Calculated properties

indium gallium zinc oxide (P2/m, #10), Au dopant on a Ga site, ordered cations, ground-state configuration in each charge state by r2SCAN meta-GGA (remark: not checked against measurements) => acceptor level (-1/0) above Ev 1.66 eV, ∂(ε(0/-1) − E_VBM)/∂P 9 meV/GPa, shift per unit pressure of the (0/-1) trap depth measured from the conduction band edge, EC − ET 11 meV/GPa
wurtzite cadmium(II) selenide (P6₃mc, #186), Ge dopant on a Se site by r2SCAN+rVV10 with HSE06 band edges (remark: spin-orbit coupling matters here, and is left out; a charge may not be stable; an unsure finite-size correction; may be too deep) => transition level (+2/+4) above Ev 0.25 eV, transition level (+2/+4) below Ec 1.33 eV
inner-site O_N defect in an isolated WSi₂N₄ monolayer by r2SCAN+rVV10 with spin–orbit coupling (remark: one charge is never the lowest in HSE06 (negative U); such values missed their lab check) => donor level (0/+1) above Ev 1.52 eV, donor level (0/+1) below Ec 0.71 eV, vacuum-aligned ε(+1/0) -3.70 eV, acceptor level (-1/0) above Ev 1.63 eV, acceptor level (-1/0) below Ec 0.60 eV, vacuum-aligned ε(0/-1) -3.58 eV
cristobalite-like germanium(IV) selenide (I4̄2d, #122), As dopant on a Se site by r2SCAN+rVV10 with HSE06 band edges (remark: this method missed its lab check) => donor level (0/+1) above Ev 0.37 eV, donor level (0/+1) below Ec 2.01 eV, acceptor level (-1/0) above Ev 1.27 eV, acceptor level (-1/0) below Ec 1.10 eV
w-aluminium nitride, missing Al atom paired with an Y dopant on an Al site, spin state with total moment 2 μB for defect charge -1 and 1 μB for defect charge -2, metastable form of the defect at charge -1 by HISS (remark: this method missed its lab check) => double acceptor level (-2/-1) above Ev 2.67 eV, double acceptor level (-2/-1) below Ec 3.95 eV
hexagonal lanthanum sesquioxide (P3̄m1, #164), Pd interstitial by r2SCAN with HSE06 band edges (remark: a lower state may be missing; less sure for a partly filled d or f shell; r2SCAN misplaces the host's 4f levels; an unsure finite-size correction; a charge may not be stable; the host's gap may be too narrow) => transition level (+3/+4) above Ev 1.13 eV, transition level (+3/+4) below Ec 4.15 eV
o-hafnium(IV) oxide (Pca2₁, #29), interstitial O paired with a Ti dopant on a Hf site, energetically preferred configuration in each charge state by DD-r2SCAN (remark: not checked against measurements) => transition level (-2/0) above Ev 2.78 eV, ∂(ε(0/-2) − E_VBM)/∂P 5 meV/GPa, shift per unit pressure of the (0/-2) trap depth measured from the conduction band edge, EC − ET 6 meV/GPa
2H-tungsten(IV) sulfide, B dopant on a W site by DD-RSH-CAM (remark: this method missed its lab check) => acceptor level (-1/0) above Ev 0.39 eV, acceptor level (-1/0) below Ec 1.23 eV, double acceptor level (-2/-1) above Ev 1.13 eV, double acceptor level (-2/-1) below Ec 0.49 eV
Zr-substitutional Ta in freestanding ML 1T-ZrS₂ by r2SCAN+rVV10 (remark: such values missed their lab check) => donor level (0/+1) above Ev 1.21 eV, donor level (0/+1) below Ec 0.33 eV, vacuum-aligned ε(+1/0) -5.59 eV, acceptor level (-1/0) above Ev 1.64 eV, acceptor level (-1/0) below Ec -0.10 eV, vacuum-aligned ε(0/-1) -5.16 eV
cubic boron monoarsenide, Cl dopant on an As site by DD-RSH-CAM => double donor level (+1/+2) above Ev 0.41 eV, double donor level (+1/+2) below Ec 1.38 eV, donor level (0/+1) above Ev 0.80 eV, donor level (0/+1) below Ec 0.99 eV
β-trisilicon tetranitride, Pd dopant on a Si site, spin state with total moment 2 μB for defect charge 0 and 3 μB for defect charge -1 by r2SCAN meta-GGA (remark: the spin is unsure; this method missed its lab check) => acceptor level (-1/0) above Ev 1.07 eV, acceptor level (-1/0) below Ec 3.92 eV
zinc-blende InP (F-43m), Te on P's site by DD-RSH-CAM + a hydrogenic model with r2SCAN's band mass (remark: this method missed its lab check) => donor level (0/+1) above Ev 1.45 eV, donor level (0/+1) below Ec 0.00 eV; vs experiment: InP (F-43m): defect level below the conduction band 8 meV (for Te, donor), defect level below the conduction band 7 meV (for Te, donor)